Simulation summary

| Formula | Space group | System | Functional | Calculated bandgap [eV] | lab value |
|---|---|---|---|---|---|
| Y2BrCl5 | Pm | - | r2SCAN+rVV10 | 4.13 | - |
| La2Bi2Ti3O12 (lanthanum bismuth titanium oxide) | Fmm2 | - | r²SCAN | 2.54 | - |
| Cs2Al2Sb2O7 | P-3m1 | - | r²SCAN | 4.02 | - |
| Ba2LaTaO6 (barium lanthanum tantalum oxide) | P2_1 | - | HSE06 | 5.51 | - |
| Hf2PoBr6 | C2/m | - | HSE06 | 1.68 | - |
| thallium tantalum selenide (Tl3TaSe4) | I-43m | - | HSE06 | 2.91 | - |
| TlTaB2O6 | Pmn21 | - | HSE06 | 5.01 | - |
| Ba2CdAs2 | Ibam | - | HSE06 | 1.25 | - |
| Ra2GaF7 | C2/m | - | TASK | 8.39 | - |
| Na2Tl3Te3 (sodium thallium telluride) | I-42m | - | r²SCAN | 0.00 | - |
| Rb2NaTlF6 | Fm-3m | - | r2SCAN0 | 7.04 | - |
| AgHgI (silver mercury iodide) | F-43m | - | HSE06+D3 | 0.41 | - |
| Cs2ThF6 (cesium thorium fluoride) | Fm-3m | - | HSE06 | 8.32 | - |
| mercury selenide (HgSe) | I4_1/acd | - | HSE06 | 1.59 | HgSe (F-43m): band gap 0.0 eV (zero-gap material) |
| K2P4S11 | P1 | - | HSE06 | 3.10 | - |
| Ca4NH5 | Immm | - | GW (G0W0@r2SCAN) | 3.04 | - |
| SrHgO2 | R-3m | - | r2SCANh | 3.74 | - |
| hexagonal InGaO3 | - | - | HSE06 | 3.28 | InGaO3 (β-Ga2O3 type, C2/m): band gap 3.3 eV (approximate) |
| Na2AgO2 (sodium silver oxide) | Immm | - | r²SCAN | 0.56 | - |
| LuHfNbO6 (lutetium hafnium niobium oxide) | Pc | - | HSE06 with spin-orbit coupling | 4.98 | - |
| Ca4Be5B2N8 | Cmm2 | no spin | PBE | 2.44 | - |
| GdCd4O(BO3)3 | Cm | - | PBE | 1.97 | - |
| ilmenite-type calcium metaplumbate | - | - | r2SCANh | 2.79 | - |
| SrCaCdSb2 (strontium calcium cadmium antimonide) | Cmc2_1 | - | r2SCAN+rVV10 | 0.59 | - |
| RbLiWO4 (rubidium lithium tungsten oxide) | P6_3 | - | PBE | 4.67 | - |
| K2Cu2GeS4 | P2/c | - | HSE06 | 2.66 | K2Cu2GeS4 (monoclinic): band gap 2.3 eV (single crystal) |
| SrCuN | I4/mmm | - | HSE06 | 0.56 | - |
| CsHgGaF6 (cesium mercury gallium fluoride) | Pmmm | - | HSE06 | 3.90 | - |
| KBe2H5 (potassium beryllium hydride) | C2 | - | DD-RSH-CAM | 7.91 | - |
| NaCuMn2F8 (sodium copper manganese fluoride) | P-1 | - | r2SCAN+U | 1.13 | - |
| NaBiF6 | Fm-3m | - | HSE06 | 5.27 | - |
| GdCrTeO6 | P-31c | - | r2SCAN+U | 3.22 | - |